{"formula": "C", "sg": "Fd-3m", "case": "Mg on C's site next to N on C's site, in its lowest form at each charge", "xc": "DD-r2SCAN", "lowest principal value of the elastic dipole (positive if it expands the crystal) (charge -1, Fermi level at the valence band top) [eV]": 29.1, "middle principal value of the elastic dipole (positive if it expands the crystal) (charge -1, Fermi level at the valence band top) [eV]": 30.0, "highest principal value of the elastic dipole (positive if it expands the crystal) (charge -1, Fermi level at the valence band top) [eV]": 30.0}
{"formula": "α-Al2O3", "sg": "R-3c", "case": "Ga on Al's site next to Zr on Al's site, in its lowest form at each charge", "xc": "DD-r2SCAN", "remark": "not checked against measurements", "lowest principal value of the elastic dipole (positive if it expands the crystal) (charge -1, Fermi level at the valence band top) [eV]": 24.1, "middle principal value of the elastic dipole (positive if it expands the crystal) (charge -1, Fermi level at the valence band top) [eV]": 44.4, "highest principal value of the elastic dipole (positive if it expands the crystal) (charge -1, Fermi level at the valence band top) [eV]": 44.4}
{"formula": "β-SiC", "case": "Al–B defect pair (Al_{Si}–B_{C}), in its lowest form at each charge", "xc": "DD-r2SCAN", "remark": "not checked against measurements", "lowest principal value of the elastic dipole (positive if it expands the crystal) (charge 0) [eV]": 2.5, "middle principal value of the elastic dipole (positive if it expands the crystal) (charge 0) [eV]": 17.2, "highest principal value of the elastic dipole (positive if it expands the crystal) (charge 0) [eV]": 17.2}
{"formula": "diamond-cubic Ge", "sg": "Fd-3m", "case": "Al on Ge's site next to S on Ge's site, in its lowest form at each charge", "xc": "r²SCAN", "lowest principal value of the elastic dipole (positive if it expands the crystal) (charge 0) [eV]": -1.8, "middle principal value of the elastic dipole (positive if it expands the crystal) (charge 0) [eV]": 4.5, "highest principal value of the elastic dipole (positive if it expands the crystal) (charge 0) [eV]": 4.5}
{"formula": "diamond cubic Si", "sg": "Fd-3m", "case": "Zn on Si's site next to interstitial Fe, in its lowest form at each charge", "xc": "DD-r2SCAN", "lowest principal value of the elastic dipole (positive if it expands the crystal) (charge 0) [eV]": 2.0, "middle principal value of the elastic dipole (positive if it expands the crystal) (charge 0) [eV]": 3.5, "highest principal value of the elastic dipole (positive if it expands the crystal) (charge 0) [eV]": 6.3}
{"formula": "cubic InP", "sg": "F-43m, #216", "case": "Si–H defect pair (Si_{In}–H_{i}), in its lowest form at each charge", "xc": "HSE06", "remark": "the pair may not be bound", "lowest principal value of the elastic dipole (positive if it expands the crystal) (charge +2, Fermi level at the valence band top) [eV]": -1.7, "middle principal value of the elastic dipole (positive if it expands the crystal) (charge +2, Fermi level at the valence band top) [eV]": -1.2, "highest principal value of the elastic dipole (positive if it expands the crystal) (charge +2, Fermi level at the valence band top) [eV]": 3.4}
{"formula": "m-HfO2", "case": "Ca–S defect pair (Ca_{Hf}–S_{O}), in its lowest form at each charge", "xc": "DD-r2SCAN", "remark": "not checked against measurements", "lowest principal value of the elastic dipole (positive if it expands the crystal) (charge -2, Fermi level at the valence band top) [eV]": 4.7, "middle principal value of the elastic dipole (positive if it expands the crystal) (charge -2, Fermi level at the valence band top) [eV]": 21.8, "highest principal value of the elastic dipole (positive if it expands the crystal) (charge -2, Fermi level at the valence band top) [eV]": 34.3}
{"formula": "wurtzite GaN", "case": "Fe–vacancy defect pair (Fe_{Ga}–V_{Ga}), in its lowest form at each charge", "xc": "r²SCAN", "remark": "the spin is unsure; not checked against measurements", "lowest principal value of the elastic dipole (positive if it expands the crystal) (charge +1, Fermi level at the valence band top) [eV]": 1.5, "middle principal value of the elastic dipole (positive if it expands the crystal) (charge +1, Fermi level at the valence band top) [eV]": 7.0, "highest principal value of the elastic dipole (positive if it expands the crystal) (charge +1, Fermi level at the valence band top) [eV]": 7.1}
{"formula": "wurtzite BeO", "case": "Li–Li defect pair (Li_{Be}–Li_{Be}), in its lowest form at each charge", "xc": "r²SCAN", "remark": "not checked against measurements", "lowest principal value of the elastic dipole (positive if it expands the crystal) (charge -1, Fermi level at the valence band top) [eV]": 3.6, "middle principal value of the elastic dipole (positive if it expands the crystal) (charge -1, Fermi level at the valence band top) [eV]": 18.1, "highest principal value of the elastic dipole (positive if it expands the crystal) (charge -1, Fermi level at the valence band top) [eV]": 18.5}
{"formula": "zinc-blende Si0.5Ge0.5", "case": "substitutional Nb impurity at the Si site (Nb_{Si}), an ordered alloy, in its lowest form at each charge", "xc": "r²SCAN", "remark": "not checked against measurements", "lowest principal value of the elastic dipole (positive if it expands the crystal) (charge 0) [eV]": 4.9, "middle principal value of the elastic dipole (positive if it expands the crystal) (charge 0) [eV]": 4.9, "highest principal value of the elastic dipole (positive if it expands the crystal) (charge 0) [eV]": 7.5}
{"formula": "cubic BAs", "sg": "F-43m, #216", "case": "interstitial Mn (Mn_{i}), in the lowest form on its migration path", "xc": "r²SCAN", "remark": "not checked against measurements", "lowest principal value of the elastic dipole (positive if it expands the crystal) (charge +1, Fermi level at the valence band top) [eV]": 10.3, "middle principal value of the elastic dipole (positive if it expands the crystal) (charge +1, Fermi level at the valence band top) [eV]": 12.1, "highest principal value of the elastic dipole (positive if it expands the crystal) (charge +1, Fermi level at the valence band top) [eV]": 12.1}
{"formula": "bcc Ta", "case": "Re–vacancy defect pair (Re_{Ta}–V_{Ta}), in the lowest form on its migration path", "xc": "PBEsol", "remark": "this method missed its lab check", "lowest principal value of the elastic dipole (positive if it expands the crystal) [eV]": -15.4, "middle principal value of the elastic dipole (positive if it expands the crystal) [eV]": -14.8, "highest principal value of the elastic dipole (positive if it expands the crystal) [eV]": -14.8}
{"formula": "α-quartz SiO2", "sg": "P3_221, #154", "case": "Hf–S defect pair (Hf_{Si}–S_{O}), in its lowest form at each charge", "xc": "DD-r2SCAN", "remark": "not checked against measurements", "lowest principal value of the elastic dipole (positive if it expands the crystal) (charge 0) [eV]": 2.7, "middle principal value of the elastic dipole (positive if it expands the crystal) (charge 0) [eV]": 8.9, "highest principal value of the elastic dipole (positive if it expands the crystal) (charge 0) [eV]": 17.1}
{"formula": "B1 MgO", "case": "Ga–Sc defect pair (Ga_{Mg}–Sc_{Mg}), in its lowest form at each charge", "xc": "DD-r2SCAN", "remark": "the supercell may bias an open shell's anisotropy; not checked against measurements", "lowest principal value of the elastic dipole (positive if it expands the crystal) (charge -1, Fermi level at the valence band top) [eV]": 16.1, "middle principal value of the elastic dipole (positive if it expands the crystal) (charge -1, Fermi level at the valence band top) [eV]": 22.8, "highest principal value of the elastic dipole (positive if it expands the crystal) (charge -1, Fermi level at the valence band top) [eV]": 25.3}
{"formula": "cubic Y2O3", "sg": "Ia-3, #206", "case": "Ca–N defect pair (Ca_{Y}–N_{O}), in its lowest form at each charge", "xc": "DD-r2SCAN", "remark": "the supercell may bias an open shell's anisotropy; not checked against measurements", "lowest principal value of the elastic dipole (positive if it expands the crystal) (charge +1, Fermi level at the valence band top) [eV]": -2.8, "middle principal value of the elastic dipole (positive if it expands the crystal) (charge +1, Fermi level at the valence band top) [eV]": 4.4, "highest principal value of the elastic dipole (positive if it expands the crystal) (charge +1, Fermi level at the valence band top) [eV]": 9.9}
{"formula": "monoclinic ZrO2", "sg": "P21/c", "case": "Ta on Zr's site next to a vacancy of O, in its lowest form at each charge", "xc": "r²SCAN", "remark": "the supercell may bias an open shell's anisotropy; not checked against measurements", "lowest principal value of the elastic dipole (positive if it expands the crystal) (charge 0) [eV]": -6.8, "middle principal value of the elastic dipole (positive if it expands the crystal) (charge 0) [eV]": -5.9, "highest principal value of the elastic dipole (positive if it expands the crystal) (charge 0) [eV]": -4.5}
{"formula": "wurtzite AlN", "sg": "P63mc", "case": "Sc on Al's site next to Y on Al's site, in its lowest form at each charge", "xc": "r²SCAN", "remark": "not checked against measurements", "lowest principal value of the elastic dipole (positive if it expands the crystal) (charge 0) [eV]": 18.0, "middle principal value of the elastic dipole (positive if it expands the crystal) (charge 0) [eV]": 29.5, "highest principal value of the elastic dipole (positive if it expands the crystal) (charge 0) [eV]": 30.2}
{"formula": "beta-Ga2O3", "sg": "C2/m", "case": "Ca on Ga's site next to Ge on Ga's site, in its lowest form at each charge", "xc": "r²SCAN", "remark": "not checked against measurements", "lowest principal value of the elastic dipole (positive if it expands the crystal) (charge 0) [eV]": 10.2, "middle principal value of the elastic dipole (positive if it expands the crystal) (charge 0) [eV]": 12.5, "highest principal value of the elastic dipole (positive if it expands the crystal) (charge 0) [eV]": 15.4}
{"formula": "CuAu-I ordered In0.5Ga0.5As", "case": "Be–vacancy defect pair (Be_{Ga}–V_{As}), an ordered alloy, in its lowest form at each charge", "xc": "r²SCAN", "remark": "not checked against measurements", "lowest principal value of the elastic dipole (positive if it expands the crystal) (charge 0) [eV]": -17.1, "middle principal value of the elastic dipole (positive if it expands the crystal) (charge 0) [eV]": -7.3, "highest principal value of the elastic dipole (positive if it expands the crystal) (charge 0) [eV]": -1.9}
{"formula": "α-CaF2", "case": "Na–Na defect pair (Na_{Ca}–Na_{Ca}), in its lowest form at each charge", "xc": "DD-r2SCAN", "remark": "the spin is unsure; the supercell may bias an open shell's anisotropy; not checked against measurements", "lowest principal value of the elastic dipole (positive if it expands the crystal) (charge 0) [eV]": -1.5, "middle principal value of the elastic dipole (positive if it expands the crystal) (charge 0) [eV]": 2.7, "highest principal value of the elastic dipole (positive if it expands the crystal) (charge 0) [eV]": 5.6}
{"formula": "ordered Hf0.5Zr0.5O2", "sg": "Pc, #7", "case": "C–Y defect pair (C_{O}–Y_{Zr}), an ordered alloy, in its lowest form at each charge", "xc": "r²SCAN", "remark": "not checked against measurements", "lowest principal value of the elastic dipole (positive if it expands the crystal) (charge -1, Fermi level at the valence band top) [eV]": 5.7, "middle principal value of the elastic dipole (positive if it expands the crystal) (charge -1, Fermi level at the valence band top) [eV]": 10.9, "highest principal value of the elastic dipole (positive if it expands the crystal) (charge -1, Fermi level at the valence band top) [eV]": 23.1}
{"formula": "BN", "sg": "F-43m, #216", "case": "C–C defect pair (C_{N}–C_{N}), in its lowest form at each charge", "xc": "HSE06", "remark": "not checked against measurements", "lowest principal value of the elastic dipole (positive if it expands the crystal) (charge -1, Fermi level at the valence band top) [eV]": 2.0, "middle principal value of the elastic dipole (positive if it expands the crystal) (charge -1, Fermi level at the valence band top) [eV]": 12.4, "highest principal value of the elastic dipole (positive if it expands the crystal) (charge -1, Fermi level at the valence band top) [eV]": 15.1}
{"formula": "beta-Si3N4", "case": "Ge–O defect pair (Ge_{Si}–O_{N}), in its lowest form at each charge", "xc": "HSE06", "remark": "not checked against measurements", "lowest principal value of the elastic dipole (positive if it expands the crystal) (charge +1, Fermi level at the valence band top) [eV]": 3.7, "middle principal value of the elastic dipole (positive if it expands the crystal) (charge +1, Fermi level at the valence band top) [eV]": 5.2, "highest principal value of the elastic dipole (positive if it expands the crystal) (charge +1, Fermi level at the valence band top) [eV]": 5.2}